Relaxed structures from a DFT study of a neutral Bi atom on Si's site in clean Si(001)-2×1, with its top layer of Ge

They can include metastable forms and reference structures, such as a clean host or a free molecule. Learned potentials proposed many of the starting structures, and made any amorphous part.

A slab (BiGe16H32Si207, net moment 1 μB), relaxed in r2SCAN+rVV10 with the first 64 atoms held:
256
Lattice="15.3748 0 0 0 15.3748 0 0 0 32.5" pbc="T T F"
H 1.133 1.922 6
H 2.711 1.922 6
H 4.977 1.922 6
H 6.554 1.922 6
H 8.82 1.922 6
H 10.398 1.922 6
H 12.664 1.922 6
H 14.242 1.922 6
H 1.133 5.766 6
H 2.711 5.766 6
H 4.977 5.766 6
H 6.554 5.766 6
H 8.82 5.766 6
H 10.398 5.766 6
H 12.664 5.766 6
H 14.242 5.766 6
H 1.133 9.609 6
H 2.711 9.609 6
H 4.977 9.609 6
H 6.554 9.609 6
H 8.82 9.609 6
H 10.398 9.609 6
H 12.664 9.609 6
H 14.242 9.609 6
H 1.133 13.453 6
H 2.711 13.453 6
H 4.977 13.453 6
H 6.554 13.453 6
H 8.82 13.453 6
H 10.398 13.453 6
H 12.664 13.453 6
H 14.242 13.453 6
Si 0 1.922 6.968
Si 3.844 1.922 6.968
Si 7.687 1.922 6.968
Si 11.531 1.922 6.968
Si 0 5.766 6.968
Si 3.844 5.766 6.968
Si 7.687 5.766 6.968
Si 11.531 5.766 6.968
Si 0 9.609 6.968
Si 3.844 9.609 6.968
Si 7.687 9.609 6.968
Si 11.531 9.609 6.968
Si 0 13.453 6.968
Si 3.844 13.453 6.968
Si 7.687 13.453 6.968
Si 11.531 13.453 6.968
Si 0 0 8.327
Si 3.844 0 8.327
Si 7.687 0 8.327
Si 11.531 0 8.327
Si 0 3.844 8.327
Si 3.844 3.844 8.327
Si 7.687 3.844 8.327
Si 11.531 3.844 8.327
Si 0 7.687 8.327
Si 3.844 7.687 8.327
Si 7.687 7.687 8.327
Si 11.531 7.687 8.327
Si 0 11.531 8.327
Si 3.844 11.531 8.327
Si 7.687 11.531 8.327
Si 11.531 11.531 8.327
Si 1.922 0 9.677
Si 5.766 0 9.688
Si 9.609 0 9.681
Si 13.453 0 9.688
Si 1.922 3.843 9.681
Si 5.766 3.843 9.688
Si 9.609 3.843 9.682
Si 13.453 3.843 9.688
Si 1.922 7.687 9.68
Si 5.766 7.687 9.687
Si 9.609 7.687 9.682
Si 13.453 7.687 9.687
Si 1.922 11.532 9.681
Si 5.766 11.532 9.688
Si 9.609 11.532 9.682
Si 13.453 11.532 9.688
Si 1.922 1.918 11.033
Si 5.766 1.921 11.049
Si 9.609 1.921 11.038
Si 13.452 1.921 11.049
Si 1.922 5.766 11.036
Si 5.765 5.765 11.048
Si 9.609 5.766 11.038
Si 13.454 5.765 11.048
Si 1.922 9.609 11.036
Si 5.765 9.609 11.048
Si 9.609 9.609 11.038
Si 13.453 9.609 11.048
Si 1.922 13.457 11.033
Si 5.766 13.454 11.05
Si 9.609 13.454 11.038
Si 13.452 13.454 11.05
Si 0.009 1.917 12.399
Si 3.835 1.918 12.398
Si 7.695 1.92 12.404
Si 11.524 1.921 12.404
Si 0.008 5.765 12.401
Si 3.836 5.766 12.4
Si 7.694 5.765 12.402
Si 11.525 5.765 12.402
Si 0.007 9.609 12.401
Si 3.837 9.609 12.4
Si 7.694 9.609 12.402
Si 11.525 9.61 12.402
Si 0.009 13.458 12.399
Si 3.835 13.458 12.399
Si 7.695 13.454 12.404
Si 11.524 13.455 12.404
Si 0.007 0 13.766
Si 3.831 0.001 13.765
Si 7.694 0 13.767
Si 11.518 0 13.766
Si 0.02 3.839 13.753
Si 3.83 3.84 13.752
Si 7.701 3.843 13.762
Si 11.525 3.844 13.762
Si 0.009 7.687 13.761
Si 3.831 7.688 13.761
Si 7.692 7.687 13.761
Si 11.521 7.688 13.76
Si 0.02 11.536 13.753
Si 3.83 11.535 13.752
Si 7.701 11.531 13.762
Si 11.525 11.532 13.762
Si 1.919 0 15.145
Si 5.762 0 15.107
Si 9.606 0 15.148
Si 13.448 0 15.106
Si 1.926 3.842 15.141
Si 5.76 3.834 15.086
Si 9.614 3.843 15.145
Si 13.466 3.832 15.088
Si 1.919 7.687 15.144
Si 5.761 7.687 15.102
Si 9.607 7.687 15.138
Si 13.451 7.687 15.1
Si 1.926 11.533 15.14
Si 5.76 11.541 15.086
Si 9.614 11.531 15.144
Si 13.466 11.543 15.088
Si 5.751 5.751 16.435
Si 13.471 5.751 16.433
Si 5.75 9.624 16.436
Si 13.47 9.624 16.433
Si 1.922 1.923 16.512
Si 5.763 1.926 16.454
Si 9.609 1.924 16.516
Si 13.453 1.923 16.457
Si 1.924 5.764 16.51
Si 9.611 5.771 16.51
Si 1.923 9.611 16.51
Si 9.611 9.604 16.51
Si 5.762 13.449 16.453
Si 1.922 13.452 16.512
Si 9.609 13.451 16.516
Si 13.453 13.452 16.456
Si 3.872 1.922 17.845
Si 7.655 1.928 17.842
Si 11.561 1.923 17.847
Si 15.346 1.923 17.844
Si 7.641 5.734 17.818
Si 11.582 5.736 17.817
Si 3.873 5.762 17.845
Si 15.348 5.761 17.842
Si 3.873 9.613 17.844
Si 7.642 9.64 17.818
Si 11.581 9.639 17.817
Si 15.348 9.614 17.842
Si 7.654 13.447 17.841
Si 3.873 13.453 17.844
Si 11.561 13.452 17.846
Si 15.346 13.452 17.844
Si 7.482 7.687 19.093
Si 11.793 7.687 19.094
Si 3.906 0 19.204
Si 7.647 0 19.188
Si 11.591 0 19.206
Si 15.348 0 19.2
Si 3.872 3.843 19.206
Si 7.622 3.842 19.222
Si 11.564 3.843 19.217
Si 15.311 3.844 19.207
Si 3.896 7.688 19.203
Si 15.371 7.687 19.198
Si 3.872 11.532 19.206
Si 7.622 11.533 19.222
Si 11.565 11.533 19.217
Si 15.311 11.531 19.207
Si 9.611 -0.001 20.449
Si 1.943 0 20.469
Si 1.901 3.843 20.472
Si 9.593 3.783 20.485
Si 1.947 7.688 20.471
Si 1.901 11.534 20.471
Si 9.593 11.592 20.484
Si 5.788 -0.001 20.649
Si 13.479 0 20.649
Bi 9.647 7.685 20.579
Si 5.739 3.839 20.664
Si 13.434 3.839 20.662
Si 5.748 7.687 20.677
Si 13.534 7.688 20.679
Si 5.738 11.535 20.664
Si 13.434 11.536 20.662
Si 1.924 1.921 21.81
Si 9.614 1.874 21.808
Si 1.922 5.766 21.809
Si 1.923 9.611 21.808
Si 1.923 13.455 21.812
Si 9.614 13.501 21.81
Si 5.771 1.914 22.049
Si 13.454 1.915 22.047
Si 5.771 13.46 22.049
Si 13.454 13.459 22.047
Si 9.607 5.485 22.062
Si 5.765 5.756 22.062
Si 13.457 5.756 22.061
Si 5.765 9.618 22.062
Si 13.457 9.619 22.06
Si 9.607 9.886 22.056
Si 3.769 1.791 23.308
Si 11.448 1.785 23.29
Si 0.079 2.048 23.308
Si 7.775 2.037 23.306
Si 0.086 5.631 23.316
Si 3.759 5.895 23.311
Si 3.759 9.481 23.31
Si 0.087 9.739 23.314
Si 0.078 13.322 23.31
Si 7.774 13.334 23.306
Si 3.769 13.585 23.31
Si 11.449 13.592 23.291
Si 7.708 5.632 23.419
Si 11.512 5.866 23.421
Si 11.51 9.511 23.419
Si 7.71 9.741 23.417
Ge 2.911 3.84 24.124
Ge 0.937 7.685 24.128
Ge 2.909 11.536 24.124
Ge 0.936 15.372 24.124
Ge 8.642 15.373 24.119
Ge 10.653 3.821 24.194
Ge 8.584 7.686 24.186
Ge 10.652 11.556 24.193
Ge 3.315 0.001 24.917
Ge 11.017 0.001 24.913
Ge 0.533 3.836 24.921
Ge 3.315 7.688 24.922
Ge 10.954 7.689 24.942
Ge 0.532 11.533 24.922
Ge 8.25 3.788 24.952
Ge 8.249 11.583 24.953

A slab (BiGe16H32Si207, net moment 1 μB), relaxed in r2SCAN+rVV10 with the first 64 atoms held:
256
Lattice="15.3748 0 0 0 15.3748 0 0 0 32.5" pbc="T T F"
H 1.133 1.922 6
H 2.711 1.922 6
H 4.977 1.922 6
H 6.554 1.922 6
H 8.82 1.922 6
H 10.398 1.922 6
H 12.664 1.922 6
H 14.242 1.922 6
H 1.133 5.766 6
H 2.711 5.766 6
H 4.977 5.766 6
H 6.554 5.766 6
H 8.82 5.766 6
H 10.398 5.766 6
H 12.664 5.766 6
H 14.242 5.766 6
H 1.133 9.609 6
H 2.711 9.609 6
H 4.977 9.609 6
H 6.554 9.609 6
H 8.82 9.609 6
H 10.398 9.609 6
H 12.664 9.609 6
H 14.242 9.609 6
H 1.133 13.453 6
H 2.711 13.453 6
H 4.977 13.453 6
H 6.554 13.453 6
H 8.82 13.453 6
H 10.398 13.453 6
H 12.664 13.453 6
H 14.242 13.453 6
Si 0 1.922 6.968
Si 3.844 1.922 6.968
Si 7.687 1.922 6.968
Si 11.531 1.922 6.968
Si 0 5.766 6.968
Si 3.844 5.766 6.968
Si 7.687 5.766 6.968
Si 11.531 5.766 6.968
Si 0 9.609 6.968
Si 3.844 9.609 6.968
Si 7.687 9.609 6.968
Si 11.531 9.609 6.968
Si 0 13.453 6.968
Si 3.844 13.453 6.968
Si 7.687 13.453 6.968
Si 11.531 13.453 6.968
Si 0 0 8.327
Si 3.844 0 8.327
Si 7.687 0 8.327
Si 11.531 0 8.327
Si 0 3.844 8.327
Si 3.844 3.844 8.327
Si 7.687 3.844 8.327
Si 11.531 3.844 8.327
Si 0 7.687 8.327
Si 3.844 7.687 8.327
Si 7.687 7.687 8.327
Si 11.531 7.687 8.327
Si 0 11.531 8.327
Si 3.844 11.531 8.327
Si 7.687 11.531 8.327
Si 11.531 11.531 8.327
Si 1.922 0 9.677
Si 5.766 0 9.688
Si 9.609 0 9.681
Si 13.452 0 9.688
Si 1.922 3.843 9.681
Si 5.766 3.843 9.688
Si 9.609 3.843 9.682
Si 13.453 3.843 9.688
Si 1.922 7.687 9.68
Si 5.766 7.687 9.687
Si 9.609 7.687 9.682
Si 13.453 7.688 9.687
Si 1.922 11.532 9.681
Si 5.766 11.532 9.688
Si 9.609 11.532 9.682
Si 13.453 11.532 9.688
Si 1.922 1.918 11.033
Si 5.766 1.921 11.049
Si 9.609 1.921 11.038
Si 13.452 1.921 11.05
Si 1.922 5.766 11.036
Si 5.765 5.765 11.048
Si 9.609 5.766 11.038
Si 13.453 5.766 11.048
Si 1.922 9.609 11.036
Si 5.765 9.609 11.048
Si 9.609 9.609 11.038
Si 13.453 9.609 11.048
Si 1.922 13.457 11.034
Si 5.766 13.454 11.049
Si 9.609 13.454 11.038
Si 13.452 13.454 11.049
Si 0.009 1.917 12.399
Si 3.835 1.917 12.399
Si 7.695 1.92 12.404
Si 11.524 1.921 12.404
Si 0.007 5.766 12.4
Si 3.837 5.766 12.401
Si 7.693 5.764 12.402
Si 11.525 5.765 12.402
Si 0.007 9.609 12.4
Si 3.836 9.61 12.401
Si 7.693 9.61 12.402
Si 11.525 9.61 12.402
Si 0.009 13.457 12.398
Si 3.835 13.458 12.399
Si 7.695 13.454 12.404
Si 11.524 13.455 12.404
Si 0.013 0 13.765
Si 3.837 0 13.766
Si 7.701 0 13.766
Si 11.524 0 13.767
Si 0.014 3.84 13.752
Si 3.824 3.839 13.753
Si 7.694 3.843 13.762
Si 11.518 3.844 13.762
Si 0.013 7.687 13.761
Si 3.835 7.688 13.761
Si 7.698 7.687 13.76
Si 11.526 7.688 13.761
Si 0.014 11.535 13.752
Si 3.824 11.536 13.753
Si 7.694 11.531 13.762
Si 11.518 11.532 13.762
Si 1.925 0 15.145
Si 5.771 0 15.106
Si 9.613 0 15.148
Si 13.456 0 15.106
Si 1.918 3.842 15.14
Si 5.753 3.832 15.088
Si 9.605 3.843 15.144
Si 13.459 3.834 15.086
Si 1.925 7.687 15.144
Si 5.768 7.687 15.1
Si 9.612 7.687 15.138
Si 13.458 7.687 15.102
Si 1.918 11.533 15.14
Si 5.753 11.543 15.088
Si 9.605 11.532 15.144
Si 13.459 11.541 15.086
Si 5.749 5.751 16.433
Si 13.468 5.751 16.436
Si 5.748 9.624 16.432
Si 13.468 9.624 16.435
Si 1.922 1.923 16.512
Si 5.766 1.923 16.456
Si 9.61 1.924 16.516
Si 13.457 1.926 16.453
Si 1.921 5.764 16.51
Si 9.608 5.771 16.51
Si 1.92 9.611 16.51
Si 9.608 9.604 16.51
Si 13.456 13.449 16.454
Si 1.922 13.452 16.512
Si 5.766 13.452 16.457
Si 9.61 13.451 16.515
Si 3.873 1.923 17.843
Si 7.658 1.923 17.847
Si 11.565 1.929 17.842
Si 15.346 1.922 17.844
Si 7.638 5.736 17.817
Si 11.577 5.735 17.819
Si 3.871 5.761 17.842
Si 15.346 5.762 17.844
Si 3.871 9.614 17.842
Si 7.637 9.638 17.817
Si 11.577 9.64 17.818
Si 15.346 9.612 17.844
Si 11.564 13.446 17.842
Si 3.873 13.452 17.843
Si 7.658 13.452 17.847
Si 15.346 13.453 17.844
Si 7.426 7.687 19.094
Si 11.737 7.688 19.094
Si 3.871 0 19.2
Si 7.628 0 19.206
Si 11.572 0 19.188
Si 15.312 0 19.203
Si 3.908 3.844 19.206
Si 7.655 3.842 19.218
Si 11.597 3.842 19.222
Si 15.347 3.843 19.206
Si 3.848 7.688 19.197
Si 15.323 7.687 19.203
Si 3.908 11.531 19.206
Si 7.655 11.532 19.217
Si 11.597 11.532 19.222
Si 15.347 11.532 19.206
Si 9.608 0 20.45
Si 1.901 0.001 20.469
Si 1.943 3.843 20.471
Si 9.627 3.782 20.485
Si 1.897 7.688 20.471
Si 1.943 11.533 20.471
Si 9.627 11.591 20.485
Si 5.74 0 20.648
Si 13.431 0 20.649
Bi 9.571 7.688 20.581
Si 5.785 3.839 20.662
Si 13.481 3.84 20.664
Si 5.685 7.687 20.678
Si 13.471 7.688 20.677
Si 5.785 11.536 20.662
Si 13.481 11.536 20.664
Si 1.921 1.921 21.811
Si 9.606 1.874 21.81
Si 1.922 5.765 21.807
Si 1.923 9.611 21.809
Si 1.921 13.455 21.811
Si 9.606 13.5 21.808
Si 5.765 1.915 22.046
Si 13.449 1.915 22.049
Si 5.765 13.459 22.046
Si 13.448 13.461 22.049
Si 9.612 5.486 22.06
Si 5.762 5.756 22.06
Si 13.454 5.757 22.062
Si 5.762 9.618 22.06
Si 13.455 9.619 22.063
Si 9.613 9.889 22.063
Si 0.076 1.789 23.309
Si 7.771 1.782 23.291
Si 11.446 2.04 23.307
Si 3.766 2.05 23.309
Si 3.758 5.634 23.314
Si 0.086 5.894 23.31
Si 0.086 9.479 23.311
Si 3.758 9.742 23.315
Si 3.766 13.325 23.309
Si 11.445 13.337 23.306
Si 0.076 13.583 23.308
Si 7.772 13.59 23.289
Si 11.51 5.634 23.418
Si 7.707 5.864 23.421
Si 7.707 9.507 23.422
Si 11.512 9.743 23.419
Ge 2.909 0 24.122
Ge 10.577 0.001 24.116
Ge 0.934 3.838 24.124
Ge 2.908 7.688 24.128
Ge 0.934 11.534 24.125
Ge 8.566 3.819 24.194
Ge 10.634 7.689 24.184
Ge 8.566 11.552 24.193
Ge 3.312 3.84 24.92
Ge 0.53 7.686 24.922
Ge 8.264 7.685 24.943
Ge 3.313 11.537 24.921
Ge 0.53 15.373 24.917
Ge 8.202 15.373 24.913
Ge 10.968 3.792 24.952
Ge 10.968 11.587 24.953

A slab (BiGe16H32Si207, net moment 1 μB), relaxed in r2SCAN+rVV10 with the first 64 atoms held:
256
Lattice="15.3748 0 0 0 15.3748 0 0 0 32.5" pbc="T T F"
H 1.133 1.922 6
H 2.711 1.922 6
H 4.977 1.922 6
H 6.554 1.922 6
H 8.82 1.922 6
H 10.398 1.922 6
H 12.664 1.922 6
H 14.242 1.922 6
H 1.133 5.766 6
H 2.711 5.766 6
H 4.977 5.766 6
H 6.554 5.766 6
H 8.82 5.766 6
H 10.398 5.766 6
H 12.664 5.766 6
H 14.242 5.766 6
H 1.133 9.609 6
H 2.711 9.609 6
H 4.977 9.609 6
H 6.554 9.609 6
H 8.82 9.609 6
H 10.398 9.609 6
H 12.664 9.609 6
H 14.242 9.609 6
H 1.133 13.453 6
H 2.711 13.453 6
H 4.977 13.453 6
H 6.554 13.453 6
H 8.82 13.453 6
H 10.398 13.453 6
H 12.664 13.453 6
H 14.242 13.453 6
Si 0 1.922 6.968
Si 3.844 1.922 6.968
Si 7.687 1.922 6.968
Si 11.531 1.922 6.968
Si 0 5.766 6.968
Si 3.844 5.766 6.968
Si 7.687 5.766 6.968
Si 11.531 5.766 6.968
Si 0 9.609 6.968
Si 3.844 9.609 6.968
Si 7.687 9.609 6.968
Si 11.531 9.609 6.968
Si 0 13.453 6.968
Si 3.844 13.453 6.968
Si 7.687 13.453 6.968
Si 11.531 13.453 6.968
Si 0 0 8.327
Si 3.844 0 8.327
Si 7.687 0 8.327
Si 11.531 0 8.327
Si 0 3.844 8.327
Si 3.844 3.844 8.327
Si 7.687 3.844 8.327
Si 11.531 3.844 8.327
Si 0 7.687 8.327
Si 3.844 7.687 8.327
Si 7.687 7.687 8.327
Si 11.531 7.687 8.327
Si 0 11.531 8.327
Si 3.844 11.531 8.327
Si 7.687 11.531 8.327
Si 11.531 11.531 8.327
Si 1.921 3.843 9.682
Si 5.766 3.842 9.688
Si 9.61 3.842 9.682
Si 13.454 3.843 9.687
Si 1.921 7.688 9.682
Si 5.765 7.689 9.688
Si 9.609 7.689 9.682
Si 13.454 7.688 9.687
Si 1.92 11.536 9.679
Si 5.766 11.533 9.688
Si 9.609 11.533 9.683
Si 13.455 11.535 9.685
Si 1.92 15.37 9.679
Si 5.766 15.373 9.688
Si 9.608 15.373 9.682
Si 13.455 15.371 9.685
Si 1.915 1.916 11.032
Si 5.765 1.92 11.049
Si 9.61 1.92 11.039
Si 13.46 1.916 11.042
Si 1.919 5.765 11.038
Si 5.762 5.766 11.047
Si 9.612 5.766 11.037
Si 13.456 5.766 11.048
Si 1.915 9.615 11.032
Si 5.765 9.611 11.049
Si 9.61 9.611 11.039
Si 13.46 9.615 11.042
Si 1.922 13.453 11.042
Si 9.609 13.453 11.043
Si 5.765 13.453 11.053
Si 13.454 13.453 11.052
Si 0.007 1.918 12.406
Si 3.828 1.907 12.391
Si 7.693 1.917 12.405
Si 11.534 1.908 12.391
Si 0.006 5.765 12.408
Si 3.835 5.765 12.401
Si 7.693 5.765 12.397
Si 11.528 5.766 12.401
Si 0.006 9.613 12.406
Si 3.828 9.624 12.391
Si 7.693 9.614 12.405
Si 11.534 9.624 12.391
Si 0.006 13.453 12.407
Si 3.838 13.453 12.408
Si 7.693 13.453 12.408
Si 11.525 13.453 12.408
Si 3.809 3.827 13.741
Si 11.542 3.828 13.741
Si 3.814 7.704 13.741
Si 11.547 7.704 13.741
Si 0.013 -0.001 13.769
Si 3.834 -0.001 13.769
Si 7.699 -0.001 13.771
Si 11.528 -0.001 13.769
Si 0.008 3.841 13.765
Si 7.694 3.846 13.757
Si 0.013 7.69 13.765
Si 7.7 7.684 13.757
Si 0.007 11.532 13.769
Si 3.829 11.533 13.769
Si 7.694 11.531 13.771
Si 11.522 11.533 13.769
Si 5.741 3.803 15.069
Si 9.628 3.804 15.109
Si 13.454 3.839 15.11
Si 5.747 7.728 15.069
Si 9.635 7.727 15.109
Si 13.461 7.693 15.11
Si 5.761 11.534 15.11
Si 9.607 11.534 15.149
Si 13.452 11.534 15.111
Si 5.767 15.372 15.11
Si 9.614 15.371 15.148
Si 13.458 15.372 15.111
Si 1.915 3.839 15.151
Si 1.922 7.692 15.15
Si 1.917 11.534 15.151
Si 1.924 15.373 15.151
Si 5.557 5.765 16.318
Si 9.814 5.764 16.377
Si 1.918 1.919 16.521
Si 5.754 1.915 16.472
Si 9.619 1.914 16.526
Si 13.457 1.919 16.463
Si 1.897 5.766 16.516
Si 13.479 5.766 16.458
Si 1.918 9.613 16.521
Si 5.754 9.616 16.471
Si 9.619 9.616 16.526
Si 13.457 9.613 16.463
Si 1.921 13.453 16.523
Si 5.763 13.453 16.47
Si 9.611 13.453 16.524
Si 13.454 13.453 16.467
Si 7.658 1.863 17.847
Si 7.657 9.663 17.847
Si 3.864 1.915 17.859
Si 11.568 1.914 17.856
Si 15.345 1.918 17.857
Si 3.82 5.765 17.873
Bi 7.655 5.764 17.875
Si 11.616 5.764 17.872
Si 15.346 5.768 17.863
Si 3.865 9.619 17.859
Si 11.568 9.62 17.855
Si 15.346 9.611 17.857
Si 3.871 13.453 17.858
Si 7.659 13.454 17.855
Si 11.562 13.452 17.856
Si 15.346 13.455 17.857
Si 15.312 0 19.222
Si 3.903 3.832 19.223
Si 11.598 3.83 19.221
Si 15.348 3.84 19.216
Si 3.868 7.7 19.218
Si 11.564 7.701 19.212
Si 15.314 7.693 19.222
Si 3.903 11.536 19.226
Si 11.592 11.536 19.224
Si 15.347 11.533 19.216
Si 7.659 11.557 19.23
Si 7.626 15.348 19.237
Si 3.868 15.371 19.222
Si 11.558 15.371 19.218
Si 7.666 3.62 19.386
Si 7.628 7.907 19.389
Si 1.9 0 20.492
Si 1.938 3.842 20.493
Si 9.672 3.816 20.55
Si 1.903 7.691 20.495
Si 9.636 7.711 20.543
Si 1.937 11.533 20.491
Si 9.63 11.532 20.496
Si 9.598 15.37 20.499
Si 13.427 0 20.668
Si 5.748 3.818 20.726
Si 13.481 3.842 20.672
Si 5.697 7.715 20.728
Si 13.43 7.692 20.671
Si 5.784 11.536 20.678
Si 13.477 11.532 20.668
Si 5.733 15.37 20.679
Si 1.922 1.92 21.834
Si 1.923 5.766 21.826
Si 9.602 5.766 21.845
Si 1.924 9.615 21.835
Si 9.608 13.45 21.834
Si 1.916 13.453 21.83
Si 9.626 1.891 21.876
Si 9.631 9.634 21.87
Si 5.746 1.894 22.106
Si 13.452 1.919 22.064
Si 5.769 5.766 22.085
Si 13.449 5.768 22.057
Si 5.75 9.638 22.106
Si 13.451 9.614 22.064
Si 5.759 13.452 22.075
Si 13.446 13.454 22.057
Si 0.076 1.791 23.323
Si 7.765 1.785 23.346
Si 3.755 5.641 23.33
Si 11.452 5.649 23.325
Si 0.078 5.892 23.316
Si 7.771 5.89 23.341
Si 0.078 9.48 23.321
Si 7.771 9.489 23.34
Si 3.752 13.326 23.334
Si 11.449 13.33 23.323
Si 0.069 13.579 23.319
Si 7.768 13.579 23.328
Si 3.745 2.04 23.353
Si 11.472 2.045 23.361
Si 3.747 9.757 23.355
Si 11.47 9.756 23.357
Ge 0.924 3.842 24.138
Ge 2.904 7.694 24.145
Ge 10.608 7.701 24.147
Ge 0.918 11.532 24.142
Ge 10.605 0 24.155
Ge 8.618 3.836 24.152
Ge 8.625 11.537 24.156
Ge 2.883 15.367 24.154
Ge 3.297 3.851 24.942
Ge 10.993 3.858 24.935
Ge 0.527 7.683 24.926
Ge 8.235 7.69 24.938
Ge 0.508 15.368 24.932
Ge 8.227 15.363 24.945
Ge 3.285 11.548 24.954
Ge 11.002 11.555 24.953
